Computed values

c-silicon, complex of a lattice vacancy and a substitutional Se dopant, charge 0, spin 1, about C3v symmetry, nucleus: Si with 4 Si at 2.36 Å, 3.96 Å from the atom with the most spin, mean of 3 alike by PBEsol on HSE06 geometries (remark: the ground state is unsure) -> net spin on the atom (in its Voronoi cell) 0.027 electrons